Formula; Symmetry; Case; Method; Remark; Highest zone-center phonon frequency [cm-1]
Zr5NbN6; No. 123; -; DFT-PBEsol; without LO-TO splitting; 597
Ga2InP2As; No. 119; -; BEEF-vdW; without LO-TO splitting; 336
BeHg3Te4; I-42m; -; DFT-r2SCAN; without LO-TO splitting; 411
CrB-type NbB; -; (010) biaxial strain, ε = +1.5%; DFT-PBEsol; without LO-TO splitting; 563